Computed values

Compound & Space group & Case & Method & Remark & Energy relative to the unstrained structure [meV per atom] & σ (uniaxial, tension positive) [GPa] \\
\hline
Ti$_{4}$TaCo$_{3}$ & P4/mmm, #123 & uniaxial strain ∥ [110]: +1.6% & EAM (force field) & doubtful & 0.885 & 1.210 \\